Computed values

DFT-PBE predicts that Cs₂IBr (P4/mmm, No. 123) (remark: doubtful: it includes the strain energy of another functional's geometry) has an energy of mixing from CsI and CsBr in the Fm-3m structure of 13.08 meV/atom.